Relaxed structures from a DFT study of one H2 molecule in amorphous Y2Si2O7

They can include metastable forms, forms that only their symmetry keeps from distorting, and reference structures, such as a clean host or a free molecule. Many lattices were held, and may come from another functional. Learned potentials proposed many of the starting structures, and made any amorphous part.

A cell of the film with one added H2 (2 H, 70 O, 20 Si and 20 Y atoms), relaxed in r2SCAN+rVV10:
112
Lattice="11.2853 0.0111 -0.2338 0.0026 11.2191 -0.3618 -0.2313 -0.3634 11.5603" pbc="T T T"
H 4.526 5.982 -0.217
O 8.763 10.016 -0.128
O 2.848 10.12 -0.11
Y 9.167 2.866 0.008
O 11.211 9.222 0.024
Y 7.176 0.121 0.093
Y 8.42 6.377 0.17
Si 4.463 2.496 0.517
Y 1.532 3.04 0.729
O 5.346 1.177 1.056
O 10.438 6.097 1.051
O 8.254 4.401 1.291
Y 5.777 7.935 1.258
Si 2.305 10.766 1.282
O 1.374 0.857 1.445
O 8.483 1.363 1.458
O 10.787 3.327 1.524
Y 1.008 7.476 1.524
O 6.009 10.143 1.468
Y 10.513 0.115 1.629
O 6.342 5.942 1.747
O 3.72 7.263 1.728
O 8.13 7.981 1.709
O 3.587 2.97 1.797
Si 10.988 4.865 1.982
O 1.325 5.089 2.068
O 1.439 9.724 2.211
O 3.578 11.136 2.27
Si 5.143 0.159 2.383
Si 7.104 4.697 2.403
O 8.885 10.496 2.584
Si 8.839 8.92 2.831
O 6.316 3.395 2.924
O 10.421 8.378 3.033
Si 3.582 6.808 3.254
O 10.977 1.117 3.579
O 10.672 5.174 3.554
O 2.043 7.298 3.631
Y 7.997 1.236 3.666
O 5.686 0.807 3.758
Y 4.325 3.237 3.833
O 7.841 5.244 3.835
O 3.617 5.281 3.831
O 4.745 7.593 4.133
O 8.099 8.525 4.247
O 1.837 2.953 4.3
Y 1.098 9.301 4.358
Y 9.5 6.79 4.548
Y 1.441 5.27 4.63
Si 0.873 1.708 4.715
O 3.136 9.397 5.079
O 8.404 2.953 5.154
O 1.828 0.473 5.291
Si 7.809 4.45 5.292
O 8.381 0.158 5.542
Si 4.311 8.372 5.506
O 0.319 7.314 5.575
O 6.256 4.343 5.778
Y 4.109 0.126 5.899
O 4.731 2.292 5.949
O 5.474 9.403 5.989
O 0.06 2.133 6.185
O 8.649 5.462 6.249
Y 7.686 9.572 6.263
O 9.469 8.12 6.498
O 0.335 9.712 6.48
O 0.886 4.702 6.583
O 3.703 7.294 6.585
Si 11.119 8.233 6.607
Y 8.889 1.641 6.932
Si 5.578 3.339 6.883
Si 0.51 3.351 7.275
Y 1.136 0.437 7.559
O 6.833 2.565 7.718
O 3.197 0.038 7.793
O 10.326 3.46 7.859
O 4.695 4.118 7.921
O 7.335 0.117 7.986
O 1.633 2.626 8.186
Y 9.16 6.652 8.203
Si 3.557 7.289 8.223
O 10.303 0.705 8.317
O 0.097 7.619 8.295
O 7.44 8.109 8.336
O 2.931 8.691 8.75
Si 6.618 1.287 8.836
O 2.643 6.049 8.791
O 5.049 7.197 8.797
O 5.064 1.19 9.18
O 10.113 9.643 9.307
Y 3.617 3.099 9.42
Si 10.393 4.069 9.408
O 0.136 5.294 9.427
Si 6.224 8.125 9.434
Y 3.662 10.748 9.509
O 1.034 -0.292 9.746
Si 10.696 -0.007 9.701
O 8.923 4.649 9.797
O 5.689 9.642 9.827
Si 1.649 5.578 10.017
Y 1.116 8.717 9.965
O 7.478 1.459 10.204
O 9.328 7.309 10.278
O 10.898 3.014 10.471
O 2.177 4.225 10.701
Si 9.627 8.827 10.669
H 4.559 6.012 10.762
O 6.564 7.36 10.841
O 1.488 6.818 11.036
O 10.213 0.604 11.094
O 3.07 1.494 11.056
O 5.023 3.186 11.213

A cell of the film with one added H2 (2 H, 70 O, 20 Si and 20 Y atoms), relaxed in r2SCAN+rVV10:
112
Lattice="11.2853 0.0111 -0.2338 0.0026 11.2191 -0.3618 -0.2313 -0.3634 11.5603" pbc="T T T"
O 8.742 10.007 -0.176
O 2.841 10.129 -0.159
Y 7.172 0.13 0.05
Y 9.174 2.866 -0.029
O 11.198 9.228 -0.017
Y 8.397 6.362 0.13
Si 4.47 2.521 0.47
Y 1.544 3.056 0.688
O 5.348 1.198 1.01
O 10.424 6.09 1.012
Si 2.297 10.779 1.229
O 8.255 4.392 1.259
Y 5.806 7.961 1.285
O 1.37 0.871 1.388
O 8.482 1.364 1.423
O 10.794 3.325 1.488
Y 0.973 7.483 1.479
O 6.023 10.177 1.453
Y 10.516 0.125 1.587
O 6.366 5.952 1.736
O 3.753 7.239 1.652
O 8.147 7.99 1.654
O 3.598 2.986 1.756
Si 10.989 4.864 1.942
O 1.325 5.096 2.019
O 1.428 9.741 2.159
Si 5.132 0.188 2.341
Si 7.117 4.696 2.38
O 8.904 10.495 2.547
O 3.567 -0.071 2.575
Si 8.855 8.918 2.784
O 6.324 3.399 2.9
O 10.432 8.371 2.982
Si 3.579 6.815 3.183
O 10.995 1.105 3.541
O 10.683 5.178 3.515
Y 7.977 1.223 3.621
O 2.043 7.313 3.558
O 5.651 0.843 3.721
Y 4.328 3.246 3.793
O 7.864 5.235 3.811
O 3.626 5.299 3.793
O 4.725 7.634 4.064
O 8.104 8.516 4.191
O 1.838 2.967 4.258
Y 1.085 9.322 4.305
Y 9.51 6.788 4.514
Y 1.45 5.286 4.589
Si 0.879 1.719 4.677
O 3.113 9.424 5.02
O 8.437 2.923 5.099
O 1.836 0.492 5.26
Si 7.862 4.423 5.26
Si 4.285 8.402 5.448
O 8.337 0.136 5.5
O 0.324 7.332 5.529
H 6.533 7.025 5.645
O 6.312 4.324 5.755
Y 4.099 0.15 5.858
O 4.732 2.311 5.916
O 5.439 9.449 5.932
O 0.059 2.139 6.143
O 8.725 5.418 6.214
Y 7.655 9.548 6.224
H 6.492 6.989 6.392
O 0.321 9.728 6.434
O 0.879 4.712 6.537
O 3.675 7.322 6.526
O 9.463 8.116 6.461
Si 11.114 8.246 6.563
Si 5.604 3.335 6.85
Y 8.895 1.613 6.881
Si 0.509 3.359 7.23
Y 1.139 0.446 7.525
O 6.851 2.536 7.672
O 3.198 0.052 7.761
O 10.33 3.45 7.824
O 4.736 4.124 7.892
O 7.347 0.088 7.967
O 1.64 2.639 8.136
Y 9.187 6.643 8.175
Si 3.552 7.302 8.17
O 0.101 7.626 8.248
O 10.302 0.699 8.275
O 7.452 8.088 8.358
O 2.647 6.059 8.748
O 5.052 7.202 8.716
O 2.93 8.7 8.71
Si 6.632 1.271 8.8
O 5.08 1.181 9.15
O 10.108 9.634 9.266
Y 3.627 3.107 9.372
Si 10.401 4.061 9.37
O 0.138 5.293 9.385
Si 6.208 8.101 9.426
Y 3.666 10.751 9.474
O 1.027 -0.29 9.708
Si 10.688 -0.013 9.659
O 8.931 4.638 9.765
O 5.681 9.621 9.818
Y 1.114 8.723 9.926
Si 1.654 5.586 9.975
O 7.487 1.463 10.168
O 9.322 7.299 10.254
O 10.914 3.009 10.434
Si 9.613 8.823 10.629
O 2.198 4.241 10.656
O 6.484 7.303 10.833
O 10.195 0.597 11.049
O 3.078 1.511 11.012
O 1.479 6.824 10.994
O 5.026 3.213 11.163

A cell of the film with one added H2 (2 H, 70 O, 20 Si and 20 Y atoms), relaxed in r2SCAN+rVV10:
112
Lattice="11.2853 0.0111 -0.2338 0.0026 11.2191 -0.3618 -0.2313 -0.3634 11.5603" pbc="T T T"
O 8.707 9.999 -0.162
O 2.847 10.129 -0.102
Y 9.193 2.841 -0.013
O 11.171 9.247 0.033
Y 7.165 0.141 0.075
Y 8.412 6.327 0.156
Si 4.471 2.503 0.522
Y 1.555 3.048 0.743
O 10.422 6.042 1.042
O 5.335 1.167 1.054
O 8.332 4.339 1.309
Y 5.848 7.942 1.284
Si 2.321 10.767 1.296
O 8.485 1.348 1.449
O 1.41 0.872 1.457
O 10.81 3.275 1.528
O 6.057 10.159 1.499
Y 10.556 0.153 1.618
O 6.43 5.874 1.567
Y 0.889 7.488 1.555
O 3.826 7.247 1.744
O 8.218 7.975 1.701
O 3.601 2.966 1.808
Si 10.974 4.819 1.985
O 1.308 5.069 2.083
O 1.423 9.747 2.215
Si 7.129 4.657 2.345
O 3.6 11.099 2.291
Si 5.159 0.162 2.396
O 8.994 10.49 2.572
Si 8.946 8.916 2.802
O 6.304 3.392 2.882
O 10.502 8.324 2.984
Si 3.539 6.819 3.252
H 6.407 7.088 3.345
H 6.745 7.731 3.504
O 10.983 1.131 3.589
O 10.654 5.141 3.556
O 1.991 7.305 3.578
Y 8.021 1.21 3.653
O 5.695 0.827 3.765
Y 4.336 3.25 3.839
O 7.818 5.239 3.799
O 3.594 5.284 3.819
O 4.567 7.609 4.242
O 1.842 2.964 4.309
O 8.254 8.591 4.262
Y 1.08 9.322 4.364
Y 1.435 5.262 4.616
Y 9.521 6.767 4.562
Si 0.877 1.721 4.724
O 8.397 2.946 5.124
O 3.045 9.412 5.232
O 1.83 0.488 5.299
Si 7.79 4.439 5.255
O 8.37 0.154 5.543
O 0.311 7.331 5.579
Si 4.223 8.377 5.613
O 6.235 4.32 5.74
Y 4.098 0.129 5.919
O 4.707 2.289 5.958
O 5.446 9.385 6.017
O 0.06 2.144 6.192
O 8.621 5.452 6.222
Y 7.681 9.572 6.285
O 9.458 8.094 6.529
O 0.282 9.732 6.48
O 0.875 4.717 6.579
Si 11.107 8.241 6.621
O 3.659 7.271 6.673
Y 8.893 1.648 6.916
Si 5.57 3.335 6.875
Si 0.513 3.365 7.278
Y 1.134 0.442 7.566
O 6.833 2.56 7.697
O 3.195 0.065 7.819
O 10.327 3.474 7.86
O 4.708 4.122 7.922
O 7.334 0.113 7.985
O 1.633 2.642 8.192
Y 9.152 6.636 8.212
O 10.295 0.709 8.313
Si 3.546 7.272 8.304
O 0.112 7.623 8.302
O 7.425 8.089 8.351
Si 6.622 1.292 8.828
O 2.932 8.686 8.81
O 2.646 6.03 8.869
O 5.042 7.166 8.854
O 5.076 1.191 9.194
O 10.093 9.632 9.297
Y 3.622 3.118 9.432
Si 10.403 4.059 9.417
O 1.025 10.912 9.378
O 0.139 5.291 9.46
Si 6.218 8.107 9.462
Y 3.659 10.751 9.529
Si 10.686 -0.023 9.686
O 8.926 4.622 9.808
O 5.682 9.626 9.845
Y 1.104 8.712 9.995
Si 1.639 5.575 10.084
O 7.496 1.472 10.184
O 9.333 7.296 10.28
O 10.92 2.997 10.467
Si 9.595 8.825 10.663
O 2.191 4.227 10.751
O 6.563 7.331 10.859
O 10.214 0.586 11.083
O 3.077 1.506 11.057
O 1.459 6.821 11.09
O 5.033 3.19 11.215
